At the r²SCAN level, Hf3ZrRh4 (space group R-3m) shows a DOS at the Fermi level (SOC included) of 0.79 per eV per atom and a cohesive energy with SOC of 6.46 eV atom⁻¹.
According to r²SCAN, Nb3CuN (space group Cmcm, orthorhombic) has a C11 of 295 GPa, a C12 of 222 GPa, a C13 of 170 GPa, a C22 of 308 GPa, a C23 of 129 GPa and a C33 of 359 GPa.